Simulation summary

formula  system  functional  remark  ΔE_seg (bulk Cu substitutional reference, negative = exothermic segregation) [eV]
Ni at the Σ11 (113)[1-10] symmetric tilt grain boundary in fcc Cu  substituting for Cu 1.2 Å from the boundary plane, one solute atom per 0.85 nm²  r2SCAN  this method missed its lab check  0.08